At the HSE06 hybrid DFT level, a Mo_Al center in aluminum nitride (charge 0, spin 1/2, about Cs symmetry, nucleus: Al with 4 N at 1.87 to 1.91 Å, 3.3 Å from the atom with the most spin, mean of 2 alike) (remark: the ground state is unsure; the sign means little, as η is near 1) shows a ²⁷Al nuclear quadrupole coupling constant (NQCC) of -3.13 MHz and an asymmetry parameter of the electric-field-gradient (EFG) tensor of 0.92.